Calculated properties

crystal; case; method; remark; result
initially bare amorphous HfO2, after adsorbing 5.0 HBr per nm²; 1.20 nm² cell; r2SCAN+rVV10; "a rebuilt layer, which a real surface needn't reach; one patch of a glass that a learned potential made"; mean atoms-in-molecules (AIM) charge by Bader partitioning for added H with O coordination number 1 0.61 e
a rearranged form of fluorinated α-Al2O3(1-102), with terminal F and bridging F, after adsorbing 4.9 HF per nm²; 1.22 nm² cell; r2SCAN+rVV10; a rebuilt layer, which a real surface needn't reach; "mean atoms-in-molecules (AIM) charge by Bader partitioning for added F with Al coordination number 2 -0.89 e; d(F-Al), mean for added F bonded to 2 Al 1.841 Å"
a rearranged form of bare monoclinic ZrO2(001), after adsorbing 16.8 HF per nm²; 1.07 nm² cell; r2SCAN+rVV10; a rebuilt layer, which a real surface needn't reach; "mean q_Bader of added F (bound to 2 Zr, at least one of them > 0.6 Å above the F) -0.77 e; average distance between added F and its bonded Zr neighbors (2 in all, at least one more than 0.6 Å above it) 2.181 Å"
fluorinated MgO(111) surface, 13.1 bridge-bonded F per nm², carrying 6.6 adsorbed HF per nm²; 0.92 nm² supercell; r2SCAN+rVV10; a rebuilt layer, which a real surface needn't reach; "mean atoms-in-molecules (AIM) charge by Bader partitioning for added F with Mg coordination number 2 -0.89 e; d(F-Mg), mean for added F bonded to 2 Mg 1.905 Å"
bare Rh(100) following fluorine adsorption, 10.5 × 10¹⁴ cm⁻² F added; 1.15 nm² supercell; r2SCAN+rVV10; its electronic state is in doubt; "mean atoms-in-molecules (AIM) charge by Bader partitioning for added F with Rh coordination number 2 -0.57 e; d(F-Rh), mean for added F bonded to 2 Rh 2.040 Å"
surface formed by adsorbing 7.5 HF per nm² on fluorinated rutile GeO2(110) with terminal and bridging F coverages of 5.6 and 5.6 nm⁻², respectively; 1.07 nm² supercell; r2SCAN+rVV10; "a rebuilt layer, which a real surface needn't reach; sensitive to the slab's thickness"; "mean atoms-in-molecules (AIM) charge by Bader partitioning for added F with Ge coordination number 1 -0.70 e; d(F-Ge), mean for added F bonded to 1 Ge 1.714 Å"
initially bare CoSi2(111), ending in a Si-Co-Si trilayer, after adsorbing 16.4 S per nm²; 1.10 nm² cell; r2SCAN+rVV10; a rebuilt layer, which a real surface needn't reach; "mean atoms-in-molecules (AIM) charge by Bader partitioning for added S with Si coordination number 2 -1.35 e; d(S-Si), mean for added S bonded to 2 Si 2.142 Å"
diamond(100)-(2×1), with one H on each dimer atom, after replacing 11.9 H per nm² by Cl; 1.01 nm² supercell; r2SCAN+rVV10; -; "mean atoms-in-molecules (AIM) charge by Bader partitioning for added Cl with C coordination number 1 -0.20 e; d(Cl-C), mean for added Cl bonded to 1 C 1.767 Å"
Si(110), with one H on each top Si atom, after replacing 4.8 H per nm² by I; 1.25 nm² cell; r2SCAN+rVV10; -; "mean atoms-in-molecules (AIM) charge by Bader partitioning for added I with Si coordination number 1 -0.52 e; d(I-Si), mean for added I bonded to 1 Si 2.473 Å"
H-covered cubic TaN(100) at a coverage of 5.2 H atoms/nm², starting from the clean surface; 0.77 nm² supercell; r2SCAN+rVV10; "r2SCAN+rVV10's magnetism here may be an artefact; the slab may be too thin; the starting surface has a lower form"; "mean atoms-in-molecules (AIM) charge by Bader partitioning for added H with Ta coordination number 1 -0.46 e; d(H-Ta), mean for added H bonded to 1 Ta 1.783 Å"
GaN(10-10):OH,H (one OH per top Ga, one H per top N) + 2.0 HCl nm⁻²; 0.99 nm² supercell; r2SCAN+rVV10; -; "mean atoms-in-molecules (AIM) charge by Bader partitioning for added H with O coordination number 1 0.61 e; d(H-O), mean for added H bonded to 1 O 0.976 Å"
initially bare α-MoO3(010), after replacing 1.5 O per nm² by 2 Cl each; 1.29 nm² cell; r2SCAN+rVV10; "a rebuilt layer, which a real surface needn't reach; the slab may be too thin"; "mean atoms-in-molecules (AIM) charge by Bader partitioning for added Cl with Mo coordination number 1 -0.45 e; d(Cl-Mo), mean for added Cl bonded to 1 Mo 2.295 Å"